r²SCAN with semicore states predicts that a Zn atom (bonded to 4 O at 1.95 to 2.12 Å) in amorphous In-Ga-Zn-O (In:Ga:Zn = 3:1:2) (defect-free, quenched sample 3) (remark: such values missed their lab check; a learned potential made the glass) has a ⁶⁷Zn NQCC (C_Q) of 36.0 MHz. r²SCAN with semicore states predicts that a Zn atom (bonded to 4 O at 1.98 to 2.09 Å) in amorphous InGaZnO4 of low density (5.24 g/cm³) (defect-free, quenched sample 2) (remark: such values missed their lab check; a learned potential made the glass) has a ⁶⁷Zn NQCC (C_Q) of 19.3 MHz. LAK on r²SCAN geometries predicts that a Zn atom (bonded to 4 O at 1.97 to 2.17 Å) in amorphous In-Ga-Zn-O (In:Ga:Zn = 1:3:6) (defect-free, quenched sample 2) (remark: such values missed their lab check; a learned potential made the glass) has a ⁶⁷Zn NQCC (C_Q) of -25.4 MHz. LAK on r²SCAN geometries predicts that a Zn atom (neighbours O at 1.93, 1.99 and 2.17 Å; H at 1.60 Å; nearest metal Ga at 2.82 Å; 1.6 Å from the defect) at an O vacancy holding one H (charge -1; as H on metal; the missing O was bonded to 2 In, 1 Ga and 1 Zn; nearest metals Zn at 1.9 Å, In at 2.0 Å, In at 2.5 Å, Ga at 2.6 Å and Zn at 3.2 Å) in amorphous In-Ga-Zn oxide (In:Ga:Zn = 2:1:2) (remark: such values missed their lab check; a learned potential made the glass; metals trap two of the electrons, and in HSE06 such forms are almost never as stable as charge +1) has a ⁶⁷Zn NQCC (C_Q) of 31.7 MHz and an asymmetry parameter η of the electric field gradient tensor of 0.57. HSE06 on r²SCAN geometries gives a Zn atom (bonded to 4 O; 2.77 Å from the defect) at an O vacancy holding one H (charge -1; as H on metal; the missing O was bonded to 2 In and 2 Zn; nearest metals Ga at 1.6 Å, In at 1.6 Å, Zn at 2.1 Å, Ga at 3.2 Å and Zn at 3.4 Å) in amorphous In-Ga-Zn-O (In:Ga:Zn = 3:1:1) (remark: such values missed their lab check; a learned potential made the glass; it may ionize in a larger cell; metals trap two of the electrons, and in HSE06 such forms are almost never as stable as charge +1) a ⁶⁷Zn NQCC (C_Q) of 31.6 MHz. HSE06 on r²SCAN geometries gives a Zn atom (bonded to 4 O; 3.75 Å from the defect) at an O vacancy (charge 0; the missing O was bonded to 1 Ga and 2 Zn; nearest metals Ga at 1.5 Å, Zn at 1.6 Å, Zn at 1.7 Å, Zn at 3.2 Å and Ga at 3.3 Å) in amorphous In-Ga-Zn oxide (In:Ga:Zn = 1:1:2) (remark: such values missed their lab check; a learned potential made the glass) a ⁶⁷Zn NQCC (C_Q) of 26.9 MHz. r2SCAN gives a Zn atom (bonded to 4 O; 3.71 Å from the defect) at an O vacancy (charge 0; the missing O was bonded to 1 In and 3 Zn; nearest metals Zn at 1.8 Å, Zn at 1.8 Å, Zn at 1.8 Å, In at 2.2 Å and Zn at 3.1 Å) in amorphous In-Zn oxide (In:Zn = 1:3) (remark: such values missed their lab check; a learned potential made the glass; includes a lasting rearrangement of the glass) a ⁶⁷Zn NQCC (C_Q) of 21.8 MHz and an asymmetry parameter η of the electric field gradient tensor of 0.57. LAK on r²SCAN geometries gives a Zn atom (bonded to 5 O; 2.70 Å from the defect) at interstitial H (charge -1; as a hydroxyl; nearest metals In at 2.5 Å, In at 2.6 Å, Zn at 2.6 Å, Zn at 2.7 Å and In at 2.9 Å) in amorphous In-Ga-Zn-O (In:Ga:Zn = 5:1:6) (remark: such values missed their lab check; a learned potential made the glass; it may ionize in a larger cell; metals trap two of the electrons, and in HSE06 such forms are almost never as stable as charge +1; includes a lasting rearrangement of the glass) a ⁶⁷Zn NQCC (C_Q) of -14.4 MHz. HSE06 on r²SCAN geometries predicts that a Zn atom (bonded to 4 O at 1.93 to 2.14 Å) in amorphous In-Ga-Zn oxide (In:Ga:Zn = 2:2:1) (defect-free, quenched sample 3) (remark: such values missed their lab check; a learned potential made the glass) has a ⁶⁷Zn NQCC (C_Q) of 21.3 MHz. LAK on r²SCAN geometries predicts that a Zn atom (neighbours O at 1.92, 1.93, 2.01 and 2.02 Å; nearest metal Zn at 2.83 Å; 2.23 Å from the defect) at interstitial H (charge +1; as a hydroxyl; nearest metals Zn at 2.2 Å, Ga at 2.4 Å, Zn at 2.4 Å, In at 2.6 Å and In at 2.8 Å) in amorphous In-Ga-Zn-O (In:Ga:Zn = 2:1:1) (remark: such values missed their lab check; a learned potential made the glass) has a ⁶⁷Zn NQCC (C_Q) of 15.6 MHz and an asymmetry parameter η of the electric field gradient tensor of 0.59. r2SCAN predicts that a Zn atom (bonded to 4 O; 3.68 Å from the defect) at interstitial H (charge -1; as a hydroxyl; nearest metals Zn at 2.4 Å, Zn at 2.5 Å, In at 2.6 Å, In at 2.6 Å and In at 2.7 Å) in amorphous In-Ga-Zn-O (In:Ga:Zn = 2:1:3) (remark: such values missed their lab check; a learned potential made the glass; metals trap two of the electrons, and in HSE06 such forms are almost never as stable as charge +1; includes a lasting rearrangement of the glass) has a ⁶⁷Zn NQCC (C_Q) of 15.2 MHz and an asymmetry parameter η of the electric field gradient tensor of 0.56. r2SCAN predicts that a Zn atom (with a share of the trapped electrons; neighbours O at 1.99, 2.02 and 2.29 Å; nearest metal Ga at 2.51 Å; 1.57 Å from the defect) at an O vacancy (charge 0; the missing O was bonded to 2 Ga and 1 Zn; nearest metals Zn at 1.6 Å, Ga at 1.6 Å, Ga at 2.7 Å, Zn at 3.7 Å and Ga at 3.7 Å) in amorphous gallium-zinc oxide (1:1 Ga:Zn) (remark: such values missed their lab check; a learned potential made the glass) has a ⁶⁷Zn NQCC (C_Q) of 19.9 MHz and an asymmetry parameter η of the electric field gradient tensor of 0.59. HSE06 on r²SCAN geometries predicts that a Zn atom (bonded to 4 O at 1.93 to 2.04 Å) in amorphous indium-zinc oxide (1:2 In:Zn) (defect-free, quenched sample 1) (remark: such values missed their lab check; a learned potential made the glass) has a ⁶⁷Zn NQCC (C_Q) of 32.4 MHz. HSE06 on r²SCAN geometries predicts that a Zn atom (bonded to 4 O at 1.91 to 2.02 Å) in amorphous indium-zinc oxide (1:1 In:Zn) (defect-free, quenched sample 3) (remark: such values missed their lab check; a learned potential made the glass) has a ⁶⁷Zn NQCC (C_Q) of 11.5 MHz. r2SCAN gives a Zn atom (bonded to 4 O; 2.90 Å from the defect) at interstitial H (charge -1; as a hydroxyl; nearest metals Zn at 2.5 Å, In at 2.5 Å, In at 2.5 Å, In at 2.7 Å and Zn at 2.9 Å) in amorphous In-Ga-Zn oxide (In:Ga:Zn = 4:2:3) (remark: such values missed their lab check; a learned potential made the glass; it may ionize in a larger cell; metals trap two of the electrons, and in HSE06 such forms are almost never as stable as charge +1; the sign means little, as η is near 1) a ⁶⁷Zn NQCC (C_Q) of -11.9 MHz and an asymmetry parameter η of the electric field gradient tensor of 0.90. LAK on r²SCAN geometries predicts that a Zn atom (bonded to 4 O; 3.63 Å from the defect) at an O vacancy holding two H (charge 0; as two H on metals; the missing O was bonded to 3 In and 1 Ga; nearest metals Ga at 1.9 Å, In at 2.3 Å, In at 2.3 Å, In at 2.4 Å and In at 3.5 Å) in amorphous In-Ga-Zn-O (In:Ga:Zn = 5:1:3) (remark: such values missed their lab check; a learned potential made the glass) has a ⁶⁷Zn NQCC (C_Q) of 31.7 MHz.